DFT results

formula & case & theory & remark & result \\
\hline
fluorine–technetium neutral-atom pair in isolation & lowest state found, E(AB) − E(A) − E(B) & scalar-relativistic r2SCAN & not checked against measurements & pair potential V(r) at r = 0.2 Å 7364.3 eV; pair potential V(r) at r = 0.25 Å 4589.0 eV; pair potential V(r) at r = 0.3 Å 2988.0 eV; pair potential V(r) at r = 0.35 Å 2031.9 eV; pair potential V(r) at r = 0.4 Å 1438.3 eV; pair potential V(r) at r = 0.45 Å 1050.3 eV \\
amorphous SiO$_{2}$ with 4.1×10¹⁴ OH/cm² & reaction [C2H3O2]* + Ru(tmm)(CO)3 → [C2H3O2]Ru(tmm)(CO)2* + CO (Ru(tmm)(CO)3 = tricarbonyl(trimethylenemethane)ruthenium) at a full inhibitor layer of acetic acid (bound by AcOH + OH* → C2H3O2* + H2O; 3.4 per nm²), less one molecule per cell,, supercell area of 1.45 nm² & rev-vdW-DF2//r2SCAN+rVV10 & not checked against measurements; an unconfirmed saddle; one patch of a glass that a learned potential made; the slab has a lower form & E$_{TS}$ relative to the separated reactants 1.33 eV; activation energy E$_{a}$ referenced to the adsorbed state 1.86 eV \\
the third transition state in the aqueous cleavage of the Sn-O bond of Sn(OH)3-OZn(OH)(H2O)2 (a cluster model of an oxide of In, Ga, Zn or Sn, such as IGZO or ITO) by H3PO4 & 3 further explicit waters, etchant at 1 mol/L, a path on which the metal first binds the new group; at this point: Sn-O breaks & B3LYP-D4/C-PCM & - & internuclear distance of the scissile Sn–O bond to the leaving group 3.189 Å; absolute value of the imaginary frequency 86 cm-1 \\
C$_{2}$H$_{6}$* dissociation to C$_{2}$H$_{5}$* and H* on the Mo/N termination of β-Mo$_{2}$N(001) & - & rev-vdW-DF2 & - & length of the breaking C-H bond in the transition state 1.53 Å; imaginary frequency of the transition state (magnitude, rigid slab) 992 cm-1; transition-state net Bader charge of the adsorbate -0.37 e; ZPVE correction to the forward barrier height -0.14 eV \\
gas-phase reaction Zr(NMe2)3(OEt) → Zr(NMe2)3 + OEt & - & a collision-limit estimate on CCSD(T)//PBE0-D3(BJ) & not checked against measurements & log10 of an upper bound on the high-pressure rate constant in s⁻¹ at 200 °C -35.0; log10 of an upper bound on the high-pressure rate constant in s⁻¹ at 300 °C -25.5; log10 of an upper bound on the high-pressure rate constant in s⁻¹ at 400 °C -18.9 \\
loss of one H atom from adsorbed CHC to the surface, forming C2* and H*, on Si-terminated WSi$_{2}$(112) in the tetragonal phase & - & r2SCAN+rVV10//rev-vdW-DF2 & not checked against measurements & reaction energy with each species adsorbed separately 1.08 eV \\
gas-phase reaction CI3 → CI2 + I & - & ωB97M-V//PBE0-D3(BJ) & - & bond dissociation energy at 298 K (as an enthalpy) 182.3 kJ/mol; reaction Gibbs free energy at 298 K and 1 bar 144 kJ/mol; reaction Gibbs free energy at 500 K and 1 bar 118 kJ/mol; reaction Gibbs free energy at 700 K and 1 bar 91 kJ/mol \\
B1 MgO & Ga interstitial migration, path: the lowest for long-range travel, charge +1 & DFT-HSE06 & a rival form or path lies close; not checked against measurements & migration volume (positive if pressure raises the barrier) 3.0 Å^3; lowest slope of migration energy vs. tensile biaxial strain in the (001) plane among hop orientations -217 meV/%; biaxial strain sensitivity of the activation energy for migration, (001) plane, tension positive, signed maximum over orientations 44 meV/%; lower limit over orientations of the slope of hopping barrier versus tensile strain, uniaxial loading along [110] -158 meV/%; upper limit over orientations of the slope of hopping barrier versus tensile strain, uniaxial loading along [110] 21 meV/% \\